First-principles data

DFT-r2SCAN run on Ag2P3O9 (#193) finished: mass density = 4.07 g/cm³, E_hull (compound itself excluded from the hull) = 3 meV/atom, crystal binding energy relative to isolated atoms = 4.73 eV atom⁻¹, D(E_F) = 0.21 per eV per atom
DFT-r2SCAN run on Ce4Rh12Si (#229) finished: mass density = 10.81 g/cm³, E_hull (compound itself excluded from the hull) = -6 meV/atom, crystal binding energy relative to isolated atoms = 5.80 eV atom⁻¹, D(E_F) = 0.94 per eV per atom
DFT-r2SCAN run on wulfenite (lead(II) molybdate) (#88) finished: mass density = 6.79 g/cm³, E_hull (compound itself excluded from the hull) = -87 meV/atom, crystal binding energy relative to isolated atoms = 5.28 eV atom⁻¹; vs lab value: density 6.7 g/cm³ (tetragonal, 298 K)
DFT-r2SCAN run on Mo16Ni31In (#42), spin-unpolarized finished: mass density = 9.82 g/cm³, crystal binding energy relative to isolated atoms = 4.94 eV atom⁻¹, D(E_F) = 0.679 per eV per atom
DFT-r2SCAN run on Mg2HgCdS4 (#121) finished: mass density = 4.23 g/cm³, E_hull (compound itself excluded from the hull) = 26 meV/atom, crystal binding energy relative to isolated atoms = 3.16 eV atom⁻¹
DFT-r2SCAN run on BaSnTeO6 (P312) finished: mass density = 5.56 g/cm³, E_hull (compound itself excluded from the hull) = -33 meV/atom, crystal binding energy relative to isolated atoms = 4.69 eV atom⁻¹
DFT-r2SCAN run on Gd5Y3O12 (#24) finished: mass density = 6.69 g/cm³, E_hull (compound itself excluded from the hull) = 0 meV/atom, crystal binding energy relative to isolated atoms = 7.11 eV atom⁻¹
DFT-PBEsol run on theta-tantalum mononitride (#187) finished: mass density = 15.23 g/cm³, E_hull (compound itself excluded from the hull) = 10 meV/atom, D(E_F) = 0.03 per eV per atom; vs lab value: TaN (hexagonal, P-62m): density 14.36 g/cm³ (theoretical density)